Computed values

Compound; Symmetry; Theory; DOS within ~0.4 eV of E_F [states/eV per atom]
cubic Cs2NbI6; Fm-3m; LDA; 0.680